* ordered Hf0.5Zr0.5O2 (Pc), Sr_Hf–W_Hf, alloy with ordered site occupancies, energetically preferred defect structure taken separately for each charge: hybrid DFT (HSE06) (remark: the supercell may bias an open shell's anisotropy; it may have changed its form; not checked against measurements) (0/-1) charge transition level above the VBM at +1.5% hydrostatic volume change 3.452 eV, (0/-1) charge transition level above the VBM at +2% biaxial strain in the (001) plane 3.644 eV